Simulation summary

Be<sub>4</sub>MoNb (P-3m1); r2SCAN; magnetic moment per atom 0.00 μB per atom
orthorhombic AgCsCl<sub>2</sub>; HSEsol; magnetic moment per atom 0.00 μB per atom
NiCoFe<sub>2</sub> (P4/mmm); r2SCAN; magnetic moment per atom 2.15 μB per atom
YFe2Ni2 (I4/mmm); PBE; magnetic moment per atom 1.23 μB per atom
Rb3GdO3 (Cmce); r2SCAN; magnetic moment per atom 0.00 μB per atom
LaICl (C2/m); r2SCAN (remark: the magnetic order is undecided); magnetic moment per atom 0.00 μB per atom
Rh<sub>2</sub>Fe<sub>6</sub>N (P4mm); r2SCAN; magnetic moment per atom 0.00 μB per atom
ZnRu<sub>2</sub>Ti (Fm-3m); r2SCAN; magnetic moment per atom 0.00 μB per atom
RhSrC<sub>2</sub> (Amm2); r2SCAN; magnetic moment per atom 0.00 μB per atom
NpAs (Fm-3m); PBE; magnetic moment per atom 1.95 μB per atom
HgSb<sub>2</sub>O<sub>6</sub> (P-31m); r2SCAN+rVV10; magnetic moment per atom 0.00 μB per atom
RuOBr<sub>2</sub> (Immm); r2SCAN; magnetic moment per atom 0.00 μB per atom
ThCoI<sub>6</sub> (P-31c); r2SCAN+U+rVV10; magnetic moment per atom 0.00 μB per atom
Ru<sub>3</sub>Na<sub>6</sub>O<sub>10</sub> (P1); r2SCAN; magnetic moment per atom 0.00 μB per atom
GaHgCl<sub>4</sub> (C2/m); rev-vdW-DF2; magnetic moment per atom 0.00 μB per atom
Nb<sub>2</sub>TiS<sub>6</sub> (Cm); optB86b-vdW (remark: the magnetic order is undecided); magnetic moment per atom 0.17 μB per atom
Hf3Nb2GaSn3 (P63/mcm); r2SCAN; magnetic moment per atom 0.00 μB per atom
NbFeMn<sub>2</sub>O<sub>6</sub> (R3); r2SCAN; magnetic moment per atom 0.00 μB per atom
half-Heusler BiPdLa; r2SCAN; magnetic moment per atom 0.00 μB per atom
BiPbO<sub>4</sub> (P312); r2SCAN; magnetic moment per atom 0.00 μB per atom
HgHf<sub>2</sub>S (R-3m); r2SCAN; magnetic moment per atom 0.00 μB per atom
Hf<sub>4</sub>UN<sub>5</sub> (I4/m); r2SCAN; magnetic moment per atom 0.00 μB per atom
PaLuAs<sub>2</sub> (P4/nmm); r2SCAN (remark: the magnetic order is undecided); magnetic moment per atom 0.00 μB per atom
Sr2FeWO6 (P21); r2SCAN+U; magnetic moment per atom 0.00 μB per atom
Li<sub>2</sub>IBr (P3m1); HSE06; magnetic moment per atom 0.00 μB per atom
Ba4Ta2WMoO12 (I41/amd); r2SCAN; magnetic moment per atom 0.00 μB per atom
CuRbSe (Pmma); r2SCAN+rVV10; magnetic moment per atom 0.00 μB per atom
MoVFeO<sub>7</sub> (Pmn2<sub>1</sub>); r2SCAN+U; magnetic moment per atom 0.00 μB per atom
ScLaBaO<sub>4</sub> (P2<sub>1</sub>); r2SCAN; magnetic moment per atom 0.00 μB per atom
Cs<sub>5</sub>O<sub>2</sub>F<sub>5</sub> (C2/m); HSE06+D3; magnetic moment per atom 0.17 μB per atom
FeGdSi (P4/nmm); r2SCAN; magnetic moment per atom 1.80 μB per atom; vs measured: saturation moment per atom 2.37 μB (PbFCl type)
Na2YScO4 (I-4m2); r2SCAN; magnetic moment per atom 0.00 μB per atom